Within LDA (VWN), TaNbN2 in Pc (remark: doubtful: it includes the strain energy of another functional's geometry) is found to have a mixing energy relative to NbN and TaN in the I41md structure of -2.651 meV atom⁻¹.